* CHNC* dissociation into CH* and CN* on the Al/Ru-terminated RuAl(110) surface: optB88-vdW//rev-vdW-DF2 (remark: the same calculation in rev-vdW-DF2 missed its lab check) forward barrier E_a,fwd, referenced to the adsorbed reactant 0.40 eV
* the reaction CH2C(C)NCCHN* → CHC(C)NCCHN* + H* on Co/Si-terminated CoSi2(110): optB88-vdW//rev-vdW-DF2 (remark: the same calculation in rev-vdW-DF2 missed its lab check) forward barrier E_a,fwd, referenced to the adsorbed reactant 0.60 eV
* the reaction Hf(N(CH3)2)(NH3)(Cp)* → Hf(N(CH3)2)(NH2)(Cp)* + H* on Hf/N-terminated HfN(100): RPBE//rev-vdW-DF2 (remark: the barrier may be too low, as DFT didn't follow the whole path) forward barrier E_a,fwd, referenced to the adsorbed reactant 0.51 eV
* surface step SiCl2N(C(CH3)(NCH(CH3)2))(CH(CH3)2)* → Cl* + SiClN(C(CH3)(NCH(CH3)2))(CH(CH3)2)* on Ni/Si-terminated NiSi (010) (cell setting b < a < c): optB88-vdW//rev-vdW-DF2 (remark: the same calculation in rev-vdW-DF2 missed its lab check) forward barrier E_a,fwd, referenced to the adsorbed reactant 0.21 eV
* N2H4* → NH2NH* + H* on Rh(111) at an hfac precoverage of 1.3 nm⁻², 1.57 nm² cell, hfac: hexafluoroacetylacetonate: RPBE//rev-vdW-DF2 forward barrier E_a,fwd, referenced to the adsorbed reactant 1.15 eV, reverse barrier height, E_b,rev, from products at infinite separation on the surface 1.28 eV
* the reaction Ti(C6H6)2* → Ti(cyclo[CCHCHCHCHCH])(C6H6)* + H* on N/Ti-terminated TiN(100): RPBE//rev-vdW-DF2 (remark: the barrier may be too low, as DFT didn't follow the whole path; the reactant is unbound in this method, so this means little) forward barrier E_a,fwd, referenced to the adsorbed reactant 1.00 eV
* the reaction Ru(cymene)(chd)* → Ru(chd)* + cymene* on Ru(0001) precovered with 5.0 H per nm², 1.59 nm² cell, chd: 1,3-cyclohexadiene, cymene: p-cymene: r²SCAN+rVV10//rev-vdW-DF2 (remark: the same calculation in rev-vdW-DF2 missed its lab check on clean surfaces' barriers; the search may have missed a lower arrangement of the layer; DFT didn't follow the whole path) forward barrier E_a,fwd, referenced to the adsorbed reactant 1.07 eV
* the reaction CHCHCO* → CHCHC* + O* on Ir(100): rev-vdW-DF2 (remark: this method missed its lab check) forward barrier E_a,fwd, referenced to the adsorbed reactant 0.88 eV
* reaction TiCpCl3* → Ti(cyclo[CCHCHCHCH])Cl3* + H* on Al-terminated γ-TiAl(110) precovered with 3.7 CH3CH(CH2)CH3 per nm², 1.37 nm² of surface per periodic cell: optB88-vdW//rev-vdW-DF2 (remark: the same calculation in rev-vdW-DF2 missed its lab check on clean surfaces' barriers; the surface itself rearranges; the layer rearranges into a higher form than its reference, and a lower one may exist; may include a further rebuilding of the surface) forward barrier E_a,fwd, referenced to the adsorbed reactant 1.85 eV, E_a,app (from the gas-phase reactant) 1.11 eV
* dissociation of adsorbed CCHCHCHCC into adsorbed CCCHCHCC and H on Si/Ti-terminated C54 TiSi2(131) (a < b < c setting): rev-vdW-DF2 (remark: this method missed its lab check; the surface itself rearranges; a much lower path may exist) forward barrier E_a,fwd, referenced to the adsorbed reactant 1.45 eV
* SiH2I2* → SiHI2* + H* on Co/Si-terminated CoSi(100) with 1.3 iPr-amd per nm², 1.56 nm² cell, iPr-amd: N,N'-diisopropylacetamidinate: rev-vdW-DF2 (remark: this method missed its lab check on clean surfaces' barriers) forward barrier E_a,fwd, referenced to the adsorbed reactant 0.20 eV, E_a,app (from the gas-phase reactant) -1.90 eV
* MoH2Cp2* → MoH2(Cp)* + (Cp)* on Mo(321) precovered with 10.8 H per nm², 1.67 nm² of surface per periodic cell: optB88-vdW//rev-vdW-DF2 (remark: the same calculation in rev-vdW-DF2 missed its lab check on clean surfaces' barriers; an adsorbate's ring lies on the surface, and has nearly left its metal) forward barrier E_a,fwd, referenced to the adsorbed reactant 0.00 eV
* dissociation of adsorbed SiFI2 into adsorbed SiFI and I on the Si/Ti-terminated Ti5Si3(0001) surface: r²SCAN+rVV10//rev-vdW-DF2 (remark: the same calculation in rev-vdW-DF2 missed its lab check; run without spin, with rev-vdW-DF2's change with spin added; the program warned about an electronic state; the barrier may be far too high, as the path may not begin at the reactant's lowest pose) forward barrier E_a,fwd, referenced to the adsorbed reactant 0.69 eV
* CH2NH2(ads) → CH2NH(ads) + H(ads) on the Pt(111) surface: rev-vdW-DF2 (remark: this method missed its lab check) forward barrier E_a,fwd, referenced to the adsorbed reactant 1.27 eV
* reaction OH* → H* + O* on Al/Cu-terminated η2-CuAl(001) (axes b < c < a): r²SCAN+rVV10//rev-vdW-DF2 (remark: the same calculation in rev-vdW-DF2 missed its lab check) forward barrier E_a,fwd, referenced to the adsorbed reactant 1.04 eV
* surface reaction Ni(CO)4(a) → Ni(CO)3(a) + CO(a) on Si-terminated NiSi2(111) with I preadsorbed at 5.2 atoms nm⁻², 1.15 nm² of surface per periodic cell: rev-vdW-DF2 (remark: this method missed its lab check on clean surfaces' barriers; only an estimate, as no saddle converged) forward barrier E_a,fwd, referenced to the adsorbed reactant 0.87 eV, E_a,app (from the gas-phase reactant) 0.53 eV
* the reaction AlH3(N(CH3)3)* → AlH3* + N(CH3)3* on Al-terminated D023-ZrAl3(110): r²SCAN+rVV10//rev-vdW-DF2 (remark: the same calculation in rev-vdW-DF2 missed its lab check) forward barrier E_a,fwd, referenced to the adsorbed reactant 0.83 eV, E_a,app (from the gas-phase reactant) -1.09 eV
* the reaction NH2* → NH* + H* on Si-terminated Mo5Si3(110): rev-vdW-DF2 (remark: this method missed its lab check) forward barrier E_a,fwd, referenced to the adsorbed reactant 1.33 eV
* dissociation of adsorbed CH3N into CH2N* and H* on Al-terminated NiAl(100): rev-vdW-DF2 (remark: this method missed its lab check) forward barrier E_a,fwd, referenced to the adsorbed reactant 0.36 eV
* decomposition SiI3CH3* → CH3* + SiI3* on MoSi2(110) (tetragonal, Mo/Si-terminated): r²SCAN+rVV10//rev-vdW-DF2 (remark: the same calculation in rev-vdW-DF2 missed its lab check; a much lower path may exist) forward barrier E_a,fwd, referenced to the adsorbed reactant 1.98 eV, E_a,app (from the gas-phase reactant) -0.84 eV
* the reaction NH2* → NH* + H* on Si-terminated tetragonal WSi2(112) precovered with 7.2 N per nm², 1.24 nm² cell: rev-vdW-DF2 (remark: this method missed its lab check on clean surfaces' barriers; the surface itself rearranges) forward barrier E_a,fwd, referenced to the adsorbed reactant 1.58 eV, reverse barrier height, E_b,rev, from products at infinite separation on the surface 1.61 eV, transition-state energy relative to that on the clean surface, both referenced to the gas phase -0.20 eV
* cleavage of cyclo[C(CH3)(SiI2)CHCHCHCH]* into (MeCp)* and SiI2* on the (010)-oriented, Sc/Si-terminated ScSi surface (axes c < a < b): RPBE//rev-vdW-DF2 (remark: a pose with a barely broken bond is lower; the path may rise further; only an estimate, as no saddle converged; a reactant or product has no intact minimum; further bonds break past the saddle) forward barrier E_a,fwd, referenced to the adsorbed reactant 0.63 eV
* SiH2I2* → SiH2I* + I* on Ru/Si-terminated CsCl-type RuSi(110) with 12.3 O/nm² preadsorbed, 0.97 nm² of surface per periodic cell: r²SCAN+rVV10//rev-vdW-DF2 (remark: the same calculation in rev-vdW-DF2 missed its lab check on clean surfaces' barriers; the surface itself rearranges; the layer rearranges into a lower form than its reference; it may split as it lands; the layer has a lower arrangement that the search missed; counts from the reactant's rearranged layer; the search may have missed a lower arrangement of the layer; may include a further rebuilding of the surface) forward barrier E_a,fwd, referenced to the adsorbed reactant 1.49 eV